Calculated properties

[BEEF-vdW] TiZr₄HfSc₂ (P4/mmm), Heᵢ[0] center, supercell size: 32 atoms: density of states within about 0.4 eV of the Fermi energy = 1.421 states/eV per atom
[SCAN+rVV10] Bi₅AuCa₈ (I-4), V(Ca)[0] center (site 1 of 2), vs. pure elements, 28 atoms/cell (remark: doubtful: it includes the strain energy of another functional's geometry): defect formation energy = 2.79 eV
[MACE-MPA-0 (machine-learned potential)] Cu₂CoSc₃ (Cmmm): Voigt–Reuss–Hill shear modulus = 44.97 GPa, aggregate Young's modulus Y (VRH) = 116.0 GPa, Poisson's ratio from the Hill-averaged bulk and shear moduli = 0.289
[PBEsol] SnSi₂Ge₃ (P-4m2), C(Ge) center (site 2 of 4), 1-in-12 replacement: theoretical energy separation between the highest filled and lowest empty states = 0.000 eV
[rVV10] Pd₄Mg₃Sb (R-3m), V(Mg)[0] center (14-fold site), supercell size: 32 atoms: density of states within about 0.4 eV of the Fermi energy = 0.371 states/eV per atom
[r2SCAN] Sn₃GaMg₄ (P4/mmm), Ga(Mg)[0] center (13-fold site), supercell size: 32 atoms (remark: doubtful): density of states within about 0.4 eV of the Fermi energy = 0.411 states/eV per atom
[HSE12] Mn₂TaSi (Fm-3m), Zn(Si) center, 1-in-8 replacement: spin polarization near EF = -99.99 %, net magnetic moment of the simulation cell (spin only) = 10 Bohr magnetons
[LDA] Pd₄WMo (Pmmn): density of states within about 0.4 eV of the Fermi energy = 0.624 states/eV per atom
[HSE06] HfWO4 (I41md), (110) surface, 9.6 Å film: theoretical bandgap energy = 0.33 eV
[vdW-DF3-opt1] Rb3Cd2Cl7 (I4/mmm), (100) surface, 7.8 Å film (remark: doubtful: it includes the strain energy of another functional's geometry): surface energy σ = 0.26 J m-2
[r2SCAN] BiPd₁₄Pt (Amm2), Pt(Pd)[0] center (site 2 of 7), vs. pure elements, 32 atoms/cell: defect formation energy = -0.02 eV
[r2SCAN] Ag₄Pd₅ (I4/mmm), V(Ag)[0] center, supercell size: 27 atoms: average outward displacement of the defect's nearest neighbors = -0.034 Å, greatest distance moved by any host atom = 0.065 Å
[N12] Nb2WTiO8 (Cmmm): density of states within about 0.4 eV of the Fermi energy = 0.440 states/eV per atom
[HSEsol] Sn₂Pt₂NbSc (Pmn2₁): theoretical smallest direct gap = 1.206 eV
[PBEsol] Ni₆Pt₃Cu₅ (Cm): enthalpy of formation = -0.01 eV atom⁻¹
[SG4] NiBaF₆ (R-3m), (11-20) facet, thickness t = 11.0 Å (remark: doubtful: it includes the strain energy of another functional's geometry): surface energy σ = 0.18 J m-2
[PBEsol] Al₆CuAg (Fm-3m), V(Al)[0] center, vs. pure elements, 32 atoms/cell (remark: doubtful): defect formation energy = 0.42 eV
[PET-MAD-S 1.6 (machine-learned potential)] GaAlBP3 (Cm), neutral Li interstitial, 36-atom cell, from the pure elements: defect formation energy = -0.02 eV
[PET-OMat-S (machine-learned potential)] VWS₃Se (Imm2), v(W)[0] center, vs. pure elements, 24 atoms/cell (remark: doubtful: it includes the strain energy of another functional's geometry): defect formation energy = 6.24 eV
[HSE06+D3(BJ)] In₇VSe₈ (Pm), middle pair: theoretical largest eigenvalue gap in the neighborhood of the Fermi level = 0.935 eV, theoretical energy separation between the highest filled and lowest empty states = 0.935 eV, net magnetic moment of the simulation cell (spin only) = 4 Bohr magnetons, highest spin moment of any atom = 2.084 Bohr magnetons
[r2SCAN] LiZrMn2Se6 (P-3m1), neutral Se vacancy (next to 3 Mn), 30-atom cell: density of states within about 0.4 eV of the Fermi energy = 0.282 states/eV per atom, spin polarization near EF = 91.02 %, net magnetic moment of the simulation cell (spin only) = 23 Bohr magnetons, highest spin moment of any atom = 4.043 Bohr magnetons
[vdW-DF-cx] AlGaPdRu (F-43m): enthalpy of formation = -0.61 eV atom⁻¹
[HSE06] SnCr₄S₈ (F-43m), (001) facet, thickness t = 10.0 Å (remark: doubtful: it includes the strain energy of another functional's geometry): surface energy σ = 0.28 J m-2
[mBEEF] SnHgTl₂Te₄ (I-42m), (100) facet, thickness t = 4.2 Å: conduction band minimum below the vacuum level = 4.61 eV
[PBEsol] Al₆Pt₂TaTi₃ (Imm2), Ti(Al)[0] center (site 4 of 6), supercell size: 24 atoms (remark: doubtful: the average over energy may be far from the value at the Fermi level itself, and can even change the other way): density of states within about 0.4 eV of the Fermi energy = 0.723 states/eV per atom
[PET-OMat-S (machine-learned potential)] Cr₃C₂ (Cmcm), Sb(Cr) center (site 1 of 2), 1-in-18 replacement: substitutional energy = 6.09 eV
[r2SCAN] Co₁₂WNb₂Ta (P3m1), Zr(Nb) center (site 1 of 2), 1-in-6 replacement: density of states within about 0.4 eV of the Fermi energy = 0.856 states/eV per atom
[r2SCAN] Li₃Na₂FrP₂ (R-3m): cell volume per atom = 25.0 A^3/atom
[SevenNet-0 (machine-learned potential)] Ga₄AuPd₃Ca₂ (P-4m2), V(Pd)[0] center (4-fold site), vs. pure elements, 30 atoms/cell: defect formation energy = 1.23 eV
[LDA] Sn₃VS₆Se₂ (P2/m): density of states within about 0.4 eV of the Fermi energy = 0.363 states/eV per atom, spin polarization near EF = 51.15 %, highest spin moment of any atom = 0.934 Bohr magnetons
[optB86b-vdW] InCdAg₂La (P4/mmm): density of states within about 0.4 eV of the Fermi energy = 0.725 states/eV per atom
[r²SCAN+rVV10] Nb4Fe2NiPtSn4 (I-4): enthalpy of formation = -0.31 eV atom⁻¹